Computed values

gaseous MnI, name: manganese monoiodide / B2GP-PLYP-D3(BJ)//ωB97X-D3(BJ) (remark: not checked against measurements) / vertical ionization potential: 7.59 eV / AIE: 7.55 eV / electron affinity (adiabatic): 1.55 eV
gaseous Sn(SH)4, name: tetrakis(sulfanyl)tin / PBE0-D3(BJ)//ωB97X-D3(BJ) (remark: not checked against measurements) / vertical ionization potential: 9.24 eV / AIE: 8.81 eV / vertical first electron affinity: 0.47 eV / electron affinity (adiabatic): 1.58 eV / VDE of the anion: 2.71 eV
gaseous ReF2, name: rhenium difluoride / B2GP-PLYP-D3(BJ)//ωB97X-D3(BJ) (remark: not checked against measurements) / vertical ionization potential: 9.87 eV / AIE: 9.13 eV / vertical first electron affinity: 1.93 eV / electron affinity (adiabatic): 1.96 eV / VDE of the anion: 2.05 eV
gaseous Ru(C4H6)(CO), name: (butadiene)(carbonyl)ruthenium / PBE0-D3(BJ)//ωB97X-D3(BJ) (remark: not checked against measurements) / vertical ionization potential: 7.58 eV / AIE: 7.02 eV / vertical first electron affinity: 0.61 eV / electron affinity (adiabatic): 0.93 eV / VDE of the anion: 1.18 eV